Calculated properties

formula	symmetry	method	remark	bulk modulus B [GPa]	observed
CdPb4SeTe4	Imm2	r²SCAN	-	30	-
orthorhombic Bi2 Ca1 O8 Sn1	No. 65	SevenNet-l3i5+D3(BJ) (machine-learned potential)	-	122	-
NaCaTlGe	F-43m	PBEsol	-	36	-
Cu4CoSi2S7	C2	MACE-MPA-0 (machine-learned potential)	not the ground state	73	-
PbSn2CdTe4	Pmm2	PET-OMAD-S (machine-learned potential)	-	44	-
orthorhombic Pb1 Ti5	No. 65	MACE-MPA-0 (machine-learned potential)	doubtful: it relaxed to a cell whose proportions differ from the given one's by over 8%	110	-
triclinic C16H10HgN4O2	No. 2	r2SCAN+D3(BJ)	-	16	-
monoclinic Au5 Bi1	No. 10	PBEsol	-	135	-
monoclinic Al4 O12 Sc1 Y3	No. 6	PBEsol	-	207	-
fcc Ir	-	PBEsol	-	388	bulk modulus 363 GPa
tetragonal Ba5 O1 Sb2 Te1	No. 123	r²SCAN	-	35	-
tetragonal Co4 Ti5 W1	No. 123	PET-OMat-S (machine-learned potential)	-	158	-